| crystal | case | method | net unpaired spin inside the atomic Voronoi polyhedron [electrons] | d-orbital spin population in the atom's PAW sphere [electrons] |
|---|---|---|---|---|
| m-hafnium oxide | C–W complex (CO–WHf), charge -2, spin 1, on the O site with 4 Hf at a mean 2.20 Å, about C1 symmetry, nucleus: Hf with 7 O at 2.03 to 2.27 Å, 3.92 Å from the atom with the most spin | DFT-HSE06 | 0.008 | 0.008 |